First-principles data

PET-OMat-S (machine-learned potential) run on orthorhombic TiHfO4 (P2_12_12), (0 1 0) slab, 5.1-Å-thick slab finished: surface energy per unit area = 0.99 J m-2